First-principles data

CaH₄Rb₂ (I4/mmm), (110) plane strained biaxially by -2% by WC → electron effective mass m* 0.71 m0
GeSi₃Ti₃V (Pm), (010) plane strained biaxially by +2% by PBEsol → length of lattice vector a 4.375 Å, lattice constant b 3.463 Å, lattice constant c 7.632 Å, mass density 5.054 g/cm3, mean nearest-neighbour distance 2.552 Å, shortest bond length from V to its first coordination sphere 2.476 Å
Ba₂Hf₃O₉Sr (P4/mmm) by PW91 (remark: doubtful) → direction-averaged hole mass mh (harmonic mean) 1.262 m0
HgIn (R3̄m), (0001) in-plane biaxial strain of +2.4%, no out-of-plane cell relaxation by r2SCAN → near-Fermi-level density of states (DOS, window half-width ≈ 0.2 eV) 0.442 states/eV per atom, average Fermi velocity 12.26 10⁵ m/s
Sc4InN5 (I4/mmm), +1.5% biaxial strain in the (001) plane, other dimensions held by PBE (remark: doubtful: the gap is so narrow that the bands may be inverted) → electron effective mass m* 0.26 m0
ordered Sn₀.₁₂₅Si₀.₃₇₅Ge₀.₅ (P4̄3m) by GFN1-xTB (tight binding) → theoretical Vickers hardness (Hv, empirical model) 4.811 GPa, aggregate compressional wave velocity VP 5.250 km/s, aggregate shear-wave velocity VS 2.736 km/s, θD from elastic constants 315.7 K
As₂Ga₃P (Cm), uniaxially strained by -2% along [010] by PBE → atomic volume 22.4 Å^3/atom
CNbSiTi (P4/mmm), pressure: 4.5 GPa by WC → near-Fermi-level density of states (DOS, window half-width ≈ 0.2 eV) 0.437 states/eV per atom, average Fermi velocity 4.887 10⁵ m/s
ordered Si₀.₈₇₅Ge₀.₁₂₅ (P4̄3m) by r2SCAN → Poisson's ratio νH in the Hill approximation 0.210, theoretical Vickers hardness (Hv, empirical model) 10.25 GPa, aggregate compressional wave velocity VP 8.214 km/s, aggregate shear-wave velocity VS 4.979 km/s, θD from elastic constants 599.5 K
HgSeSn₂Te₂ (P3̄m1), (0001) plane strained biaxially by -1% by WC → near-Fermi-level density of states (DOS, window half-width ≈ 0.2 eV) 0.383 states/eV per atom
rock-salt lead(II) telluride by SevenNet-0 (machine-learned potential) → incompressibility 38 GPa; vs measured: bulk modulus 41.1 GPa (NaCl type, single crystal, 298 K, ultrasonic)
I₃O₉V (P6₃) by r2SCAN → net magnetic moment μ 0.15 Bohr magnetons per atom
As8Se9 (R-3m) by MACE-MPA-0 (machine-learned potential) (remark: doubtful: it includes the strain energy of another functional's geometry) → E_f -0.06 eV/atom
thortveitite-type zinc pyrovanadate, pressure: 6 GPa by PBE → calculated energy band gap 1.93 eV
AsGa₅NP₃ (Cm) by PBE+D3(BJ) → near-Fermi-level density of states (DOS, window half-width ≈ 0.2 eV) 0.009 states/eV per atom
CrGeMnP (Cm), uniaxially strained by -1% along [100] by PBEsol (remark: doubtful) → calculated energy band gap 0.00 eV